Calculated properties

At the transition-state theory on optB88-vdW//r2SCAN+rVV10 (no better than guessing on published processes) level, the initial uptake of trimethylindium with no inhibitor on bare TiN(100) versus amorphous SiO2 with 4.1 OH per nm² (gas-phase precursor at a pressure of 10 Pa) (remark: r2SCAN+rVV10 missed its lab check on sticking probabilities; first steps on ideal surfaces, not a film's selectivity; one patch of a glass that a learned potential made; the limits are for a further step that takes 1 s or no time; the slab has a lower form; this approach missed its lab check on selectivity) shows a lower bound on log10 of the TiN(100):SiO2 uptake-rate ratio at 150 °C of -6.5, a lower bound on log10 of the TiN(100):SiO2 uptake-rate ratio at 250 °C of -8.8, a lower bound on log10 of the TiN(100):SiO2 uptake-rate ratio at 350 °C of -9.5, an upper limit of log10 of the uptake rate on TiN(100) over that on SiO2 at 150 °C of 0.0, an upper limit of log10 of the uptake rate on TiN(100) over that on SiO2 at 250 °C of -0.1 and an upper limit of log10 of the uptake rate on TiN(100) over that on SiO2 at 350 °C of -0.3.